DFT results

Formula  Space group  Case  Functional  Remark  Result
Sr2CuNi3P4  P-4m2  neutral Ni on the P site (site 2 of 3), 30-atom cell, μ_i = μ_i(pure element)  PBEsol  -  ΔE_f 1.44 eV
RbKAuAs  Ama2  Cd dopant on an Au site, substitution level 1/8  r²SCAN+rVV10  -  calculated largest gap near E_F 1.034 eV; calculated occupied-unoccupied gap 0.000 eV
ordered VSe0.5S0.5  Pmc2_1  -  r2SCAN  doubtful: two programs disagree under PBEsol  k (589 nm) 2.693
Ta4CN  C2/m  (010) slab, 9.3-Å-thick slab  HSE06  -  calculated band gap 0.00 eV
Hf2Nb2Ti3C7  R-3m  -  HSE06  -  DOS near E_F (about ±0.4 eV) 0.151 states/eV per atom
Ti2Rh  I4/mmm  V substituting for Ti, 1 in 18  r2SCAN  -  substitutional energy 0.54 eV
MnAgZn  P4/nmm  (110) slab, 7.9-Å-thick slab  LDA  -  work function φ 4.92 eV
Sn2ZnO3  Pmn2_1  -  mBJ  -  median photon energy of the optical transitions 4.551 eV